Compound, Symmetry, Case, Theory, Energy relative to the P4/mmm order with 33% unlike pairs [meV/atom]
FeCoAl2, P4/mmm, P4/mmm order with 67% unlike pairs, LDA, -3.604